First-principles data

With HSE06, we obtain for Al on Zr's site next to N on O's site in HfZrO4 (space group Pc) (polar orthorhombic phase, Hf and Zr in alternate (001) planes, charge -1, spin 1/2, on the O site with 1 Hf and 2 Zr at a mean 2.11 Å, about C1 symmetry, nucleus: O with 1 Al at 2.01 Å, 1 Zr at 2.01 Å and 1 Hf at 2.12 Å, 2.64 Å from the atom with the most spin) a principal ¹⁷O hyperfine value (smallest in size) of -3.42 MHz, a principal ¹⁷O hyperfine value (middle in size) of -3.55 MHz, a principal ¹⁷O hyperfine value (largest in size) of -15.3 MHz and a core-polarization part of the isotropic ¹⁷O hyperfine coupling of 2.96 MHz.
With HSE06, we obtain for Zr on Hf's site next to interstitial O in monoclinic HfO2 (space group P21/c) (charge +1, spin 1/2, about C1 symmetry, nucleus: O with 1 O at 1.37 Å, 1 Zr at 2.18 Å and 2 Hf at 2.58 to 2.78 Å, part of the defect and with the most spin) (remark: this charge is never the stable one) a principal ¹⁷O hyperfine value (smallest in size) of 58.2 MHz, a principal ¹⁷O hyperfine value (middle in size) of 60.0 MHz, a principal ¹⁷O hyperfine value (largest in size) of -250 MHz and a core-polarization part of the isotropic ¹⁷O hyperfine coupling of 89.0 MHz.
With HSE06, we obtain for a pair made of an Y dopant on a La site and a H interstitial defect in hexagonal La₂O₃ (charge 0, spin 1/2, about Cs symmetry, nucleus: O with 4 La at 2.36 to 2.44 Å and 1 H at 2.45 Å, 2.45 Å from the atom with the most spin, mean of 2 alike) (remark: this charge is never the stable one) a principal ¹⁷O hyperfine value (smallest in size) of -1.84 MHz, a principal ¹⁷O hyperfine value (middle in size) of -1.92 MHz, a principal ¹⁷O hyperfine value (largest in size) of -32.7 MHz and a core-polarization part of the isotropic ¹⁷O hyperfine coupling of 8.78 MHz.
Calculations on a Co dopant on a Ge site in rutile GeO₂ (charge 0, spin 1/2, about D2h symmetry, nucleus: O with 3 Ge at 1.88 to 1.91 Å, 3.92 Å from the atom with the most spin, mean of 8 alike) with HSE06 yield a principal ¹⁷O hyperfine value (smallest in size) of 0.00 MHz, a principal ¹⁷O hyperfine value (middle in size) of -0.01 MHz, a principal ¹⁷O hyperfine value (largest in size) of -1.24 MHz and a core-polarization part of the isotropic ¹⁷O hyperfine coupling of 0.18 MHz.
Calculations on a pair made of a Nb dopant on a Zr site and a H interstitial defect in monoclinic ZrO₂ (space group P2₁/c, #14) (charge +1, spin 1/2, about C1 symmetry, nucleus: O with 1 Nb at 2.15 Å and 3 Zr at 2.17 to 2.28 Å, 2.15 Å from the atom with the most spin) with HSE06 yield a principal ¹⁷O hyperfine value (smallest in size) of 1.72 MHz, a principal ¹⁷O hyperfine value (middle in size) of 2.83 MHz, a principal ¹⁷O hyperfine value (largest in size) of -6.89 MHz and a core-polarization part of the isotropic ¹⁷O hyperfine coupling of 0.81 MHz.
With HSE06, we obtain for a K dopant on a Ga site in monoclinic Ga₂O₃ (charge +2, spin 2, on the Ga site with 4 O at a mean 1.84 Å, about C1 symmetry, nucleus: O with 3 Ga at 1.86 to 2.01 Å, 5.29 Å from the atom with the most spin) (remark: a lower, rearranged state exists; the ground state is unsure) a principal ¹⁷O hyperfine value (smallest in size) of 2.84 MHz, a principal ¹⁷O hyperfine value (middle in size) of 2.93 MHz, a principal ¹⁷O hyperfine value (largest in size) of -42.2 MHz and a core-polarization part of the isotropic ¹⁷O hyperfine coupling of 13.0 MHz.
With HSE06, we obtain for a Ca dopant on an Al site in corundum (Al₂O₃) (charge +2, spin 3/2, about C3 symmetry, nucleus: O with 3 Al at 1.87 to 1.95 Å, 1 O at 2.14 Å and 1 Ca at 2.16 Å, 2.14 Å from the atom with the most spin, mean of 3 alike) (remark: the ground state is unsure) a principal ¹⁷O hyperfine value (smallest in size) of 3.29 MHz, a principal ¹⁷O hyperfine value (middle in size) of 3.35 MHz, a principal ¹⁷O hyperfine value (largest in size) of -70.8 MHz and a core-polarization part of the isotropic ¹⁷O hyperfine coupling of 20.6 MHz.
With HSE06, we obtain for a pair made of antisite Si on the Hf sublattice and antisite Si on the Hf sublattice in zircon-type HfSiO₄ (charge +2, spin 1, about C1 symmetry, nucleus: O with 1 Si at 1.63 Å and 2 Hf at 2.12 to 2.33 Å, 4.45 Å from the atom with the most spin) a principal ¹⁷O hyperfine value (smallest in size) of -0.42 MHz, a principal ¹⁷O hyperfine value (middle in size) of -0.56 MHz, a principal ¹⁷O hyperfine value (largest in size) of -16.0 MHz and a core-polarization part of the isotropic ¹⁷O hyperfine coupling of 4.20 MHz.
Calculations on a pair made of a Cu dopant on a Zn site and a Si dopant on a Zn site in ZnO (charge +2, spin 1/2, about C1 symmetry, nucleus: O with 1 Si at 1.64 Å and 2 Zn at 2.07 to 2.09 Å, 2.51 Å from the atom with the most spin) with HSE06 yield a principal ¹⁷O hyperfine value (smallest in size) of 1.51 MHz, a principal ¹⁷O hyperfine value (middle in size) of 2.33 MHz, a principal ¹⁷O hyperfine value (largest in size) of 2.67 MHz and a core-polarization part of the isotropic ¹⁷O hyperfine coupling of -0.04 MHz.
Calculations on Bi on Si's site in α-quartz SiO2 (space group P3221) (charge 0, spin 1/2, about C1 symmetry, nucleus: O with 1 Si at 1.62 Å and 1 Bi at 2.11 Å, with the most spin) with HSE06 yield a principal ¹⁷O hyperfine value (smallest in size) of -25.1 MHz, a principal ¹⁷O hyperfine value (middle in size) of -25.7 MHz, a principal ¹⁷O hyperfine value (largest in size) of -182 MHz and a core-polarization part of the isotropic ¹⁷O hyperfine coupling of 43.7 MHz.
Calculations on a Nb dopant on a Mg site in MgO (charge +2, spin 1/2, about D4h symmetry, nucleus: O with 1 Nb at 2.00 Å and 5 Mg at 2.18 to 2.27 Å, 2.0 Å from the atom with the most spin, mean of 2 alike) with HSE06 yield a principal ¹⁷O hyperfine value (smallest in size) of 0.28 MHz, a principal ¹⁷O hyperfine value (middle in size) of 2.86 MHz, a principal ¹⁷O hyperfine value (largest in size) of 2.86 MHz and a core-polarization part of the isotropic ¹⁷O hyperfine coupling of -1.94 MHz.
Calculations on a pair made of an Al dopant on a Si site and antisite N on the O sublattice in Si₂N₂O (space group Cmc2₁, #36) (charge 0, spin 1, about C1 symmetry, nucleus: O with 2 Si at 1.62 to 1.63 Å, 5.16 Å from the atom with the most spin) with HSE06 yield a principal ¹⁷O hyperfine value (smallest in size) of -0.95 MHz, a principal ¹⁷O hyperfine value (middle in size) of -1.01 MHz, a principal ¹⁷O hyperfine value (largest in size) of -1.74 MHz and a core-polarization part of the isotropic ¹⁷O hyperfine coupling of 0.14 MHz.
Calculations on Tc on In's site in bixbyite In2O3 (space group Ia-3) (charge +3, spin 1/2, on the In site with 6 O at a mean 2.19 Å, about C2 symmetry, nucleus: O with 1 Tc at 1.78 Å and 1 In at 2.40 Å, 1.78 Å from the atom with the most spin, mean of 2 alike) with HSE06 yield a principal ¹⁷O hyperfine value (smallest in size) of 3.45 MHz, a principal ¹⁷O hyperfine value (middle in size) of 9.26 MHz, a principal ¹⁷O hyperfine value (largest in size) of -9.95 MHz and a core-polarization part of the isotropic ¹⁷O hyperfine coupling of -2.71 MHz.